crystal  symmetry  case  method  result  experimental value
Ga<sub>2</sub>Cu<sub>2</sub>SeS<sub>3</sub>  C2  -  hybrid DFT (HSE06)  calculated band gap 1.9 eV  CuGaS1.5Se0.5 (alloy, I-42d): optical gap 2.14 eV (temperature not clearly stated, probably 77 K, absorption)
Hf<sub>3</sub>O<sub>3</sub>N<sub>2</sub>  Cmcm  (023) surface  DFT (r2SCAN)  surface energy 1.3 J/m²  -